DFT results

Task: estimate the r²SCAN ΔSCF on r²SCAN+rVV10 geometries result for an O atom (in C3H9O3Si; bonded to O and C; accepting an H bond from O) of the adsorbed product of the step O-SiMe3* + O3 → O-SiMe2(OOOMe)* (earlier: SiMe3(NMe2) binds at O-H and loses NMe2 as HNMe2) on α-cristobalite SiO2(101) surface with 4.9 single silanol groups per nm² (adsorbate coverage of 0.61 per nm²) (remark: not checked against measurements; the product may have lower forms).
Answer: initial-state part of the O 1s XPS chemical shift relative to oxygen bonded to one neighboring oxygen in O3 vapor -0.01 eV

Q: What does r²SCAN ΔSCF on r²SCAN+rVV10 geometries give for an O atom (in CH3O3S; bonded to S, and to 2 La of the surface; accepting an H bond from O) of the adsorbed product of the step OH* + MeSO3H → O3SMe* + H2O on hydroxylated hexagonal La2O3(0001), with 10.0 OH per nm² (coverage 0.83 per nm²) (remark: not checked against measurements; one of several forms of this termination; the surface is metastable, as it has a lower form; the product may have lower forms)?
A: The initial-state part of the O 1s shift (relative to O bonded to S in gaseous MeSO3H) is -0.57 eV.